{"formula": "Al7As2Sb5", "sg": "Cm, monoclinic", "case": "neutral Al monovacancy (site 7 of 7), 42-atom cell, chemical potentials of the pure elements", "xc": "hybrid DFT (HSE06)", "remark": "doubtful: it includes the strain energy of another functional's geometry", "formation energy E_f [eV]": 3.31}
{"formula": "Hf5AgSn3", "sg": "P63/mcm", "case": "neutral Hf-on-Sn antisite, 36-atom cell, from the pure elements", "xc": "r2SCAN-L", "remark": "doubtful: it includes the strain energy of another functional's geometry", "formation energy E_f [eV]": 1.51}
{"formula": "Ti3Ir2Ga3", "sg": "P-62m", "case": "neutral Ti-on-Ir antisite, 24-atom cell, from the pure elements", "xc": "DFT-PBEsol", "formation energy E_f [eV]": 2.59}
{"formula": "Mg7In4Sn", "sg": "P-3m1, trigonal", "case": "neutral Mg-on-In antisite (site 1 of 2), 48-atom cell, chemical potentials of the pure elements", "xc": "DFT-PBEsol", "formation energy E_f [eV]": 0.24}
{"formula": "ordered Sr0.5Ca0.5MoO4", "sg": "I-4m2, tetragonal", "case": "neutral native Sr interstitial, 36-atom cell, chemical potentials of the pure elements", "xc": "DFT (r2SCAN)", "remark": "doubtful", "formation energy E_f [eV]": -0.54}
{"formula": "V3Cr3Mn2", "sg": "Pmmm, orthorhombic", "case": "neutral vanadium monovacancy (site 2 of 3), 32-atom cell, chemical potentials of the pure elements", "xc": "rev-vdW-DF2", "remark": "doubtful: it includes the strain energy of another functional's geometry", "formation energy E_f [eV]": 3.91}
{"formula": "AgCu2", "sg": "Cm", "case": "neutral Ag vacancy (site 1 of 3), 36-atom cell, Cu-rich", "xc": "DFT-PBEsol", "formation energy E_f [eV]": 1.19}
{"formula": "C14 Laves phase Na2Ba", "sg": "P63/mmc", "case": "neutral N interstitial, 36-atom cell, Ba-rich", "xc": "r2SCAN+SOC", "remark": "doubtful: it includes the strain energy of another functional's geometry", "formation energy E_f [eV]": -0.45}
{"formula": "ordered Ga0.625Al0.375As0.25Sb0.75", "sg": "Pm, monoclinic", "case": "neutral Al monovacancy (next to 2 As and 2 Sb), 32-atom cell, chemical potentials of the pure elements", "xc": "DFT (r2SCAN)", "remark": "doubtful", "formation energy E_f [eV]": 2.98}
{"formula": "Gd5V2O12", "sg": "C2, monoclinic", "case": "neutral O monovacancy (site 6 of 6), 38-atom cell, chemical potentials of the pure elements", "xc": "DFT-PBEsol", "formation energy E_f [eV]": 4.37}
{"formula": "In3Al3P5Sb", "sg": "Cm", "case": "neutral Li interstitial, 36-atom cell, from the pure elements", "xc": "hybrid DFT (HSE06)", "remark": "doubtful: it includes the strain energy of another functional's geometry", "formation energy E_f [eV]": 0.62}
{"formula": "ordered InAs0.75Sb0.25", "sg": "P1, triclinic", "case": "neutral In monovacancy (site 5 of 5), 32-atom cell, chemical potentials of the pure elements", "xc": "DFT (LDA)", "remark": "doubtful: it includes the strain energy of another functional's geometry", "formation energy E_f [eV]": 3.62}
{"formula": "TaMoS2Se2", "sg": "Pmc21", "case": "neutral S vacancy (next to 1 Mo and 2 Ta), 24-atom cell, from the pure elements", "xc": "N12", "remark": "doubtful: it includes the strain energy of another functional's geometry", "formation energy E_f [eV]": 3.20}
{"formula": "ordered CdSe0.5Te0.5", "sg": "P3m1, trigonal", "case": "neutral Cd-on-Te antisite, 36-atom cell, chemical potentials of the pure elements", "xc": "DFT (r2SCAN)", "formation energy E_f [eV]": 3.17}
{"formula": "MgGeP2O8", "sg": "C2/m, monoclinic", "case": "neutral H at an interstitial site, 48-atom cell, chemical potentials of the pure elements", "xc": "r2SCAN+D3(BJ)", "formation energy E_f [eV]": 2.10}
{"formula": "Ta2W2MoSi10", "sg": "Fmm2, orthorhombic", "case": "neutral Si monovacancy (next to 3 Mo, 5 Si, 1 Ta and 1 W), 45-atom cell, chemical potentials of the pure elements", "xc": "DFT (r2SCAN)", "formation energy E_f [eV]": 2.74}
{"formula": "Ta3Mn7FeAl", "sg": "P3m1", "case": "neutral Al-on-Ta antisite (next to 3 Al, 3 Fe, 9 Mn and 1 Ta), 36-atom cell, from the pure elements", "xc": "DFT-PBEsol", "formation energy E_f [eV]": 0.58}
{"formula": "Pb3Hf2SnO9", "sg": "P3m1, trigonal", "case": "neutral Hf monovacancy (site 2 of 2), 30-atom cell, chemical potentials of the pure elements", "xc": "DFT (r2SCAN)", "formation energy E_f [eV]": 16.78}
{"formula": "Y2Sc2GaN5", "sg": "R-3m", "case": "neutral Sc interstitial, 30-atom cell, from the pure elements", "xc": "MACE-MPA-0 (machine-learned potential)", "remark": "doubtful: the cell, or its vacuum, may be too small for this result", "formation energy E_f [eV]": 1.05}
{"formula": "BaO2F", "sg": "R3m, rhombohedral", "case": "neutral O monovacancy (5-fold site), 32-atom cell, chemical potentials of the pure elements", "xc": "hybrid DFT (HSE06)", "remark": "doubtful: it includes the strain energy of another functional's geometry", "formation energy E_f [eV]": -0.28}
{"formula": "ScRhIn5", "sg": "P4/mmm, tetragonal", "case": "neutral In-on-Sc antisite, 28-atom cell, chemical potentials of the pure elements", "xc": "DFT (r2SCAN)", "formation energy E_f [eV]": 2.69}
{"formula": "Hf3TaRu2", "sg": "P4/mmm, tetragonal", "case": "neutral Ta monovacancy, 24-atom cell, chemical potentials of the pure elements", "xc": "vdW-DF2", "remark": "doubtful: it includes the strain energy of another functional's geometry", "formation energy E_f [eV]": 0.90}
{"formula": "MgLaPtGe2", "sg": "I-4m2", "case": "neutral La-on-Mg antisite, 25-atom cell, from the pure elements", "xc": "hybrid DFT (HSE06)", "remark": "doubtful: it includes the strain energy of another functional's geometry", "formation energy E_f [eV]": 1.19}
{"formula": "Zn6S2Se3Te", "sg": "P-4m2, tetragonal", "case": "neutral Zn monovacancy (site 3 of 3), 24-atom cell, chemical potentials of the pure elements", "xc": "DFT-PBEsol", "formation energy E_f [eV]": 3.47}
{"formula": "GeFCl", "sg": "P1, triclinic", "case": "neutral Cl monovacancy (2-fold site), 36-atom cell, chemical potentials of the pure elements", "xc": "DFT (LDA)", "remark": "doubtful: it includes the strain energy of another functional's geometry", "formation energy E_f [eV]": 3.58}
{"formula": "Ca6Mg5Al", "sg": "C2/m, monoclinic", "case": "neutral Ca monovacancy (next to 2 Al, 6 Ca and 6 Mg), 24-atom cell, chemical potentials of the pure elements", "xc": "PET-OMAD-S (machine-learned potential)", "formation energy E_f [eV]": 1.16}
{"formula": "Nb3Cr", "sg": "Fm-3m, cubic", "case": "neutral Nb monovacancy (next to 4 Cr and 4 Nb), Nb-rich case, periodic cell with 32 atoms", "xc": "hybrid DFT (HSE06)", "remark": "doubtful: it includes the strain energy of another functional's geometry", "formation energy E_f [eV]": 2.96}
{"formula": "HfRh2Al5", "sg": "I4/mmm, tetragonal", "case": "neutral Hf-on-Al antisite (13-fold site), 40-atom cell, chemical potentials of the pure elements", "xc": "MACE-MPA-0 (machine-learned potential)", "formation energy E_f [eV]": 0.77}
{"formula": "Y2Ir3Ga", "sg": "R-3m, rhombohedral", "case": "neutral Ir-on-Y antisite, 48-atom cell, chemical potentials of the pure elements", "xc": "r2SCAN+SOC", "formation energy E_f [eV]": 2.81}
{"formula": "ordered Cd0.2Hg0.2Zn0.6Te", "sg": "P1, triclinic", "case": "neutral Zn monovacancy (site 1 of 3), 30-atom cell, chemical potentials of the pure elements", "xc": "hybrid DFT (HSE06)", "remark": "doubtful: it includes the strain energy of another functional's geometry", "formation energy E_f [eV]": 3.09}
{"formula": "Sn4Sb3Te", "sg": "Cmmm, orthorhombic", "case": "neutral Sb monovacancy (site 1 of 2), 32-atom cell, chemical potentials of the pure elements", "xc": "DFT (r2SCAN)", "formation energy E_f [eV]": 0.90}
{"formula": "LaPdZnGe2", "sg": "I-4m2, tetragonal", "case": "neutral La-on-Pd antisite, 25-atom cell, chemical potentials of the pure elements", "xc": "rev-vdW-DF2", "remark": "doubtful: it includes the strain energy of another functional's geometry", "formation energy E_f [eV]": 3.14}